Simulation summary

Calculations on ilmenite-type ZnSiO3 (space group R-3) with SCAN yield a calculated band gap Eg of 4.57 eV.
With GGA-PBEsol, we obtain for Ni substituting for Ti (site 1 of 3) in Ba2SrTi3O9 (space group P4mm) (1 in 6) a calculated largest gap near EF of 0.608 eV and a calculated gap between the highest occupied and lowest unoccupied levels of 0.020 eV.
Calculations on a neutral selenium vacancy defect in GeSSe (space group P-3m1, trigonal) (vs. pure elements, 54 atoms/cell) with vdW-DF-cx (remark: doubtful: it includes the strain energy of another functional's geometry) yield a formation energy E_f of 0.54 eV.
With EAM (force field), we obtain for MoWTa(1 1 0) (space group I4mm, tetragonal) (t_film = 4.5 Å) a surface energy of 2.21 J m⁻².
With GGA-PBE, we obtain for AlInPt(1 1 0) (space group F-43m, cubic) (t_film = 11.0 Å) a calculated band gap Eg of 0.00 eV.
Calculations on CoAgCu2Al6 (space group P3m1) with TPSS yield a density of states within about 0.4 eV of the Fermi energy of 0.223 states/eV per atom.
Calculations on Al2CdTe4 (space group I41/amd, tetragonal) with r²SCAN yield a calculated largest gap near EF of 1.117 eV and a calculated gap between the highest occupied and lowest unoccupied levels of 1.117 eV.
Calculations on ZrGeTe(1 0 0) (space group P4/nmm, tetragonal) (t_film = 15.5 Å) with LDA yield a workfunction of 4.40 eV.
With SCAN, we obtain for W3TaSe8 (space group P-6m2, hexagonal) (remark: doubtful: it includes the strain energy of another functional's geometry) an E_form of -0.57 eV per atom.
With GGA-PBEsol, we obtain for PtCaSi3 (space group I4mm, tetragonal) a density of states within about 0.4 eV of the Fermi energy of 0.283 states/eV per atom.
With GGA-PBE, we obtain for a neutral tin-on-copper antisite in BiSnCuAu (space group P3m1, trigonal) (36-site supercell) a density of states within about 0.4 eV of the Fermi energy of 0.392 states/eV per atom.
With WC, we obtain for a film with its surfaces parallel to the (100) planes of zirconium(IV) oxide (ZrO2) (ca. 9 Å thick, outermost zirconium exchanged for tin) an electron affinity of 5.23 eV.
Calculations on cadmium substituting for indium in ordered In0.5Ga0.5S (space group P-6m2, hexagonal) (25% Cd substitution) with PBE+D3(BJ) yield a lattice constant a of 3.742 Å, a length of lattice vector c of 15.50 Å, an average of the 4 shortest interatomic distances from the doping site of 2.547 Å and a ΔV_atom/V_atom of -1.049 %.
With GGA-PBEsol, we obtain for a neutral molybdenum vacancy defect in Mo2TaTiSi8 (space group C222, orthorhombic) (vs. pure elements, 24 atoms/cell) a formation energy E_f of 2.91 eV.
Calculations on a sheet of ScBiSb2Se3Te3 (space group Pm) (1 layer) with PET-MAD-S 1.6+D3(BJ) (machine-learned potential) yield a cleaving energy of 0.33 J m⁻².
Calculations on a 2D slab of MoTaTeSe3 with WC (remark: doubtful) yield a workfunction of 5.55 eV.